In the lab, Mg2GeO4 (spinel, Fd-3m) shows an optical gap of 5.1 eV (film, spectroscopic ellipsometry). Calculations on Mg2GeO4 [Fd-3m] with vdW-DF-C09 yield a calculated energy band gap of 2.89 eV.
Calculations on Ni2TiZrGe2 [P-4m2] with HSE06 yield a calculated energy band gap of 0.81 eV.
With HSE06, we obtain for the (10-10) surface of ScPtSn [P63mc] (7.8 Å film) a calculated energy band gap of 0.00 eV.
Calculations on a (010) slab of Cu3Co [C2/m] (3.7 Å film) with WC yield a calculated energy band gap of 0.00 eV.
With rSCAN, we obtain for Al2Pd4La [I4/mmm] a calculated energy band gap of 0.00 eV.
Calculations on Li2RaGeTeSe3 [Cm] with HSE06 yield a calculated energy band gap of 2.00 eV.
Calculations on Zn2Pd3AgSi4 [C2] with rev-vdW-DF2 yield a calculated energy band gap of 0.00 eV.
With PBEsol, we obtain for a (100) slab of Hg2SeTe [P-4m2] (6.7 Å film) a calculated energy band gap of 0.54 eV.
Calculations on HgCdLi2Cs2Se4 [C222] with HSE06 yield a calculated energy band gap of 2.14 eV.
Calculations on a (110) slab of Al5Rh4Ti [P4/mmm] (6.3 Å film) with HISS yield a calculated energy band gap of 0.00 eV.
With DD-PBE0, we obtain for Rb3ClBr2 [P-3m1] a calculated energy band gap of 7.59 eV.
When Cr3C2 (Pnma) is measured, the band gap is 0 eV (metallic, no gap). Calculations on trichromium dicarbide (Cr3C2) [R-3c] with PBEsol+SOC yield a calculated energy band gap of 0.00 eV.
Calculations on a film, in (100) orientation, of RhFe5 (about 13 Å thick) with HSE06 yield a calculated energy band gap of 0.00 eV.
With HSE06+D3, we obtain for Hf2S3Se [P-3m1] a calculated energy band gap of 1.54 eV.
As measured, bulk PbSe (halite, Fm-3m) has a band gap of 0.26 eV (298 K). With sX-LDA, we obtain for a (11-20) slab of lead monoselenide (PbSe) [P63/mmc] (8.4 Å film) a calculated energy band gap of 1.00 eV.
With HSE06, we obtain for Sc4Ru2ZnGa [R-3m] a calculated energy band gap of 0.00 eV.